First-principles data

Calculations on a (101)-oriented surface of Sc$_5$PtAu$_4$ intermetallic [P4/mmm] (13.2 Å thick film) with hybrid DFT (HSE06) (remark: doubtful: it includes the strain energy of another functional's geometry) yield a specific surface energy of 1.5 J/m².
Calculations on CdAl2SnO6 [P-3m1] with DFT (r2SCAN) yield an a of 3.152 Å and a c-axis length of 13.70 Å.
Calculations on the strontium gallium arsenide Sr$_3$Ga$_2$As$_4$ [C2/m] with rMS-RPBEl (remark: doubtful: it includes the strain energy of another functional's geometry) yield a formation enthalpy of -0.8 eV atom⁻¹.
Calculations on Ir on the Mg site (IrMg) in magnesium acetylide [P4$_2$/mnm] (1-in-16 replacement) with N12-SX yield a calculated largest E$_g$ near the Fermi energy of 2.464 eV, a calculated HOMO-LUMO gap of 2.464 eV, a total magnetization of the cell of 1 μB and a largest single-site spin moment (m$_{max}$) of 0.821 μB.
With EAM (force field), we obtain for a (100)-oriented surface of TaW$_4$ intermetallic [I4/m] (17.8 Å thick film) a specific surface energy of 2.8 J/m².
Calculations on Cd on the In site (CdIn) in As$_3$BGaIn [Imm2] (1-in-5 replacement) with MACE-MPA-0 (machine-learned potential) yield an energy of substitution of 0.0 eV.
With hybrid DFT (HSE06), we obtain for a (11$\bar{2}$0)-oriented surface of As$_3$Ga$_4$InSb$_2$ [R3m] (8.4 Å thick film) a calculated E$_g$^dir of 1.588 eV.
With r²SCAN+SOC, we obtain for a (11$\bar{2}$0)-oriented surface of PtAg$_3$ intermetallic [R$\bar{3}$m] (8.4 Å thick film) (remark: doubtful: it includes the strain energy of another functional's geometry) a specific surface energy of 1.3 J/m².
Calculations on a neutral Cl vacancy (site 2 of 2) in KNa2LaCl6 [R3] (30-atom cell, from the pure elements) with MACE-MPA-0 (machine-learned potential) yield an energy of formation of 3.6 eV.
Calculations on P on the B site (PB) in magnesium boride Mg$_2$B [C2/m] (1-in-18 replacement) with HISS yield a D(E) averaged from about 0.4 eV below to about 0.4 eV above E$_F$ of 0.244 states/eV per atom.
Calculations on the (10-10) surface of Mg3Sc3Pd2Au [P-62m] (6.2 Å film) with HSE12 yield an E$_{vac}$ − E$_F$ of 3.4 eV.
With DFT-PBEsol, we obtain for the potassium palladium mercury chloride K$_2$PdHg$_2$Cl$_8$ [C2/m] a V/N of 26 A^3/atom.
Calculations on the (110) surface of ScNiAl4 [P21/m] (7.6 Å film) with DFT-PBEsol yield an E$_{vac}$ − E$_F$ of 4.1 eV.
Calculations on a (110)-oriented surface of chromium cobalt boride CrCoB [Fmmm] (7.1 Å thick film) with DFT (r2SCAN) (remark: doubtful) yield a D(E) averaged from about 0.2 eV below to about 0.2 eV above E$_F$ of 0.641 states/eV per atom and a spin polarization near the Fermi level of 2.56 %.
Calculations on Rh substituting for Ir (site 2 of 3) in W2Ir5Pt [Amm2] (1 in 20) with DFT (r2SCAN) yield a D(E) averaged from about 0.4 eV below to about 0.4 eV above E$_F$ of 0.639 states/eV per atom.
With DFT-PBEsol, we obtain for a (110)-oriented surface of barium hexafluorozirconate [Cmme] (6.3 Å thick film) an EA of 1.7 eV.
Calculations on NbWMoCo$_5$ intermetallic [Amm2] with DFT-PBEsol yield an a of 4.172 Å, a unit cell dimension b of 5.190 Å and a c-axis length of 8.982 Å.
With hybrid DFT (HSE06), we obtain for a (010)-oriented surface of Ag$_2$CdGeSeTe$_3$ [Cm] (4.4 Å thick film) an EA of 3.7 eV.
With HISS, we obtain for Pd on the Zr site (PdZr) in zirconium diboride [P$\bar{3}$m1] (1-in-18 replacement) a D(E) averaged from about 0.4 eV below to about 0.4 eV above E$_F$ of 0.125 states/eV per atom.
With PET-MAD-S 1.6 (machine-learned potential), we obtain for a (100)-oriented surface of SrAu$_2$Al$_2$ intermetallic [P4/nmm] (8.9 Å thick film) a specific surface energy of 1.0 J/m².
Calculations on a neutral vacancy on the Te sublattice (VTe) (site 1 of 4) in Pb$_7$Se$_3$Te$_4$ [P1] (42-site supercell, all Δμ = 0 relative to the elemental phases) with DFT (r2SCAN) yield an energy of formation of 2.3 eV.
With DFT (r2SCAN), we obtain for the yttrium hafnium nitride YHf$_2$N$_3$ [Immm] a D(E) averaged from about 0.4 eV below to about 0.4 eV above E$_F$ of 0.239 states/eV per atom.
With HISS, we obtain for a (001)-oriented surface of Rh$_2$Ga$_5$ intermetallic [C2/c] (10.7 Å thick film) a D(E) averaged from about 0.2 eV below to about 0.2 eV above E$_F$ of 0.223 states/eV per atom.
With DFT (LDA), we obtain for AsMgPSi [I2$_1$2$_1$2$_1$] a hole eff. mass (directional harmonic avg.) of 0.279 m0.
With rVV10, we obtain for a free-standing 2D crystal of 16H polytype of cadmium(II) iodide [P6$_3$mc] (N = 2 layers) a VBM depth below vacuum of 6.4 eV.
Calculations on Mg$_4$Ag$_2$Cu intermetallic [R$\bar{3}$m] with r²SCAN+rVV10 yield a D(E) averaged from about 0.4 eV below to about 0.4 eV above E$_F$ of 0.307 states/eV per atom.
With vdW-DF3-opt1, we obtain for a (110)-oriented surface of Ca$_2$LaCu intermetallic [P4mm] (7.6 Å thick film) (remark: doubtful: it includes the strain energy of another functional's geometry) a specific surface energy of 0.7 J/m².
With DFT-PBEsol, we obtain for TaTiWMo$_5$ intermetallic [P4$_2$/mmc] a transverse wave speed c$_T$ in a polycrystalline solid of 2.982 km/s and a θ$_D$ from elastic constants of 397.9 K.
With hybrid DFT (HSE06), we obtain for BaEu2NiO5 [Immm] a largest single-site spin moment (m$_{max}$) of 5.977 μB.
Calculations on Hf$_2$PdCu$_2$ intermetallic [P4/mbm] with OFR2 (remark: doubtful: it includes the strain energy of another functional's geometry) yield a formation enthalpy of -0.3 eV atom⁻¹.
Calculations on a (11$\bar{2}$0)-oriented surface of HgSTe$_4$Zn$_4$ [R3m] (6.4 Å thick film) with r²SCAN+rVV10 yield an EA of 3.6 eV.
Calculations on Sr on the K site (SrK) in potassium trifluorostannate(II) [P2$_1$/m] (1-in-6 replacement) with hybrid DFT (HSE06) yield a calculated largest E$_g$ near the Fermi energy of 2.196 eV and a calculated HOMO-LUMO gap of 0.000 eV.